Simulation summary

[rev-vdW-DF2] HfTi2V2N5 in I4/mmm, no. 139: density of states within about 0.4 eV of the Fermi energy = 0.584 states/eV per atom
[r2SCAN+D3(BJ)] Sr4MoAlO8 in Cmmm, no. 65, neutral strontium monovacancy (site 1 of 2), supercell size: 28 atoms, reference: pure elements (remark: doubtful: it includes the strain energy of another functional's geometry): defect formation enthalpy ΔHf = 4.79 eV
[DFT-HSE06] rock-salt InAs in Fm-3m, no. 225, indium-site scandium, site fraction 1/16 (remark: doubtful: it includes the strain energy of another functional's geometry): ΔE_sub = -2.36 eV
[DFT-PBEsol] Ti4TaRu5 in P4/mmm: Voigt–Reuss–Hill shear modulus = 109.8 GPa, Hill-averaged Young's modulus = 285.8 GPa, C11 = 420.3 GPa, C12 = 133.8 GPa, C13 = 157.1 GPa, C33 = 431.1 GPa